1. Al2Ga2N3As in P3m1: DFT-HSE06 (remark: without LO-TO splitting) highest-frequency Γ mode without LO–TO splitting 717 cm⁻¹
2. B2 GaCo, strained +4.5% in shear between [001] and [110]: DFT-HSE06 (remark: without LO-TO splitting) highest-frequency Γ mode without LO–TO splitting 271 cm⁻¹